First-principles data

Compound	Space group	Case	Functional	Result
Au-Al-Sn compound AuAlSn₂	P-3m1	-	PET-MAD-S 1.6 (machine-learned potential)	elastic tensor component C44 21.88 GPa; Poisson's ratio (Voigt–Reuss–Hill average) 0.353; isotropic aggregate V_P 3.467 km/s; v_t (polycrystal) 1.654 km/s; elastic Debye temperature θ_D 194.6 K
Fe-Co-Pt compound Fe₃CoPt₂	P3m1	-	EAM (force field)	elastic tensor component C44 48.64 GPa; Poisson's ratio (Voigt–Reuss–Hill average) 0.381; isotropic aggregate V_P 4.143 km/s; v_t (polycrystal) 1.819 km/s; elastic Debye temperature θ_D 263.1 K
LiTiO₂ (lithium titanium oxide)	P4/mmm	-	CHGNet 0.3.0 (machine-learned potential)	elastic tensor component C44 69.94 GPa; Poisson's ratio (Voigt–Reuss–Hill average) 0.338; isotropic aggregate V_P 7.378 km/s; v_t (polycrystal) 3.647 km/s; elastic Debye temperature θ_D 589.9 K
BaCdC₂O₆	R-3m	in the unit cell of BaMgC₂O₆	MACE-MPA-0 (machine-learned potential)	elastic tensor component C44 12.92 GPa; Poisson's ratio (Voigt–Reuss–Hill average) 0.407; isotropic aggregate V_P 5.341 km/s; v_t (polycrystal) 2.112 km/s; elastic Debye temperature θ_D 304.8 K
Sn₂Si₅ (tin silicide)	R3m	-	PET-OMAD-S (machine-learned potential)	elastic tensor component C44 29.44 GPa
AgS (silver sulfide)	F-43m	-	PBE+D3(BJ)	elastic tensor component C44 5.61 GPa; Poisson's ratio (Voigt–Reuss–Hill average) 0.485; isotropic aggregate V_P 3.665 km/s; v_t (polycrystal) 0.619 km/s; elastic Debye temperature θ_D 74.80 K
LaCoCuSi₂ (lanthanum cobalt copper silicide)	I-4m2	-	PET-OMat-S (machine-learned potential)	elastic tensor component C44 79.79 GPa
Pd-Ni-Ag-Sn compound PdNiAg₂Sn₄	P-3m1	-	SevenNet-l3i5 (machine-learned potential)	elastic tensor component C44 25.45 GPa; Poisson's ratio (Voigt–Reuss–Hill average) 0.393; isotropic aggregate V_P 3.347 km/s; v_t (polycrystal) 1.405 km/s; elastic Debye temperature θ_D 170.1 K